Calculated properties

Formula & Symmetry & Method & Remark & Result \\
\hline
Ag2CdZn3Ga2S8 & P1 & r²SCAN & signs depend on the cell's orientation & piezoelectric coefficient e31 -0.02 C/m²; piezoelectric coefficient e32 0.02 C/m²; piezoelectric coefficient e33 0.00 C/m²; piezoelectric coefficient e34 -0.06 C/m²; piezoelectric coefficient e35 -0.13 C/m²; piezoelectric coefficient e36 -0.01 C/m² \\
KNdS4Si & P2_1 & r2SCAN+rVV10 and r2SCAN & signs depend on the cell's orientation & piezoelectric coefficient e34 -0.06 C/m²; piezoelectric coefficient e36 0.04 C/m² \\